Calculations on cubic Co-Pd compound CoPd7 (Fm-3m) with HSE06 yield an electronic DOS in a window of about ±0.2 eV centered on the Fermi energy of 0.449 states/eV per atom, a spin polarisation near the Fermi level of -60.30 % and a highest spin moment of any atom of 2.596 μ_B.